Within DFT (r2SCAN), monoclinic Al4Tb2Ba6O15 in P2/c is found to have a G of 59 GPa and a modulus of elasticity of 149 GPa.
Within DFT (r2SCAN), tetragonal Ir2MgY2 in P4/mbm is found to have a bulk elastic modulus of 103 GPa.
rhombohedral Nb3ZrC4(01-18) surface in R-3m was studied in DFT (r2SCAN), where its DFT-r2SCAN adsorption energy of atomic oxygen equals -0.182 eV.
cubic TaTi3 in Fm-3m was studied in DFT (r2SCAN), where its formation energy from the elements equals 0.10 eV/atom.